First-principles data

formula & space group & functional & result \\
\hline
monoclinic calcium sulphite (CaSO$_3$) & P2$_1$/m & DFT-r2SCAN & quadrupole coupling size (S) 34.9 MHz; highest NQR line (S) 17.4 MHz \\
orthorhombic RuSbTe & Pmn2$_1$ & DFT-r2SCAN & quadrupole coupling size (Sb) 387 MHz; highest NQR line (Sb) 107 MHz; field gradient Vzz (Te) -12.3 ×10²¹ V/m²; field gradient's asymmetry (Te) 0.01 \\
Ca5GeBi2 & Pnma & r2SCAN+rVV10 & quadrupole coupling size (Bi) 113 MHz; highest NQR line (Bi) 17.9 MHz \\
monoclinic CaPtInSn & C2/m & DFT-r2SCAN & quadrupole coupling size (In) 115 MHz; highest NQR line (In) 19.1 MHz; field gradient Vzz (Sn) 13.9 ×10²¹ V/m²; field gradient's asymmetry (Sn) 0.18 \\
hexagonal TiPdGe & P$\bar{6}$2m & DFT-r2SCAN & quadrupole coupling size (Pd) 50.9 MHz; highest NQR line (Pd) 14.5 MHz \\
HgSbI3 & R-3 & r2SCAN+rVV10 & quadrupole coupling size (I) 750 MHz; highest NQR line (I) 221 MHz \\
orthorhombic V$_2$MoRh & Cmcm & DFT-r2SCAN & quadrupole coupling size (Mo) 1.79 MHz; highest NQR line (Mo) 0.526 MHz; field gradient Vzz (Rh) 1.08 ×10²¹ V/m²; field gradient's asymmetry (Rh) 0.23 \\
tetragonal Hg-1201 (Ba$_2$CuHgO$_4$) & P4/mmm & r2SCAN+U & quadrupole coupling size (Cu) 30.0 MHz; highest NQR line (Cu) 15.0 MHz \\
orthorhombic SrLaMnO$_4$ & Cmcm & r2SCAN+U & quadrupole coupling size (La) 68.9 MHz; highest NQR line (La) 14.7 MHz; field gradient Vzz (Mn) 0.36 ×10²¹ V/m²; field gradient's asymmetry (Mn) 0.46; quadrupole coupling size (Mn) 2.90 MHz; highest NQR line (Mn) 0.837 MHz \\
ScNiRhCu & Pmmm & DFT-r2SCAN & quadrupole coupling size (Ni) 9.40 MHz; highest NQR line (Ni) 4.72 MHz; field gradient Vzz (Rh) -8.41 ×10²¹ V/m²; field gradient's asymmetry (Rh) 0.33; field gradient Vzz (Cu) -3.14 ×10²¹ V/m²; field gradient's asymmetry (Cu) 0.97 \\
Sr2PtInO6 & P21/c & DFT-r2SCAN & quadrupole coupling size (In) 15.6 MHz; highest NQR line (In) 2.44 MHz \\
tetragonal HfZrRh$_2$Cu$_2$In$_2$ & P$\bar{4}$m2 & DFT-r2SCAN & quadrupole coupling size (Zr) 1.33 MHz; highest NQR line (Zr) 0.398 MHz; field gradient Vzz (Rh) 0.16 ×10²¹ V/m²; field gradient's asymmetry (Rh) 0.23; field gradient Vzz (Cu) 0.27 ×10²¹ V/m²; field gradient's asymmetry (Cu) 0.93 \\